With rev-vdW-DF2, we obtain for the band of the Si-O stretch of OH bonded to Mo and Si (one mode per cell) at the reacting site before the step O-H* + O-MoCl4* → (O)2MoCl3* + HCl (earlier: MoCl5 binds at O-H and loses Cl as HCl) on amorphous SiO2 surface carrying 4.1 × 10¹⁴ OH/cm² (1.5 nm² supercell) (remark: such values missed their lab check in r2SCAN+rVV10; one small patch, and a learned potential made the glass; less sure, as it couples to atoms that were held) a band position (harmonic approximation) of 813 cm-1.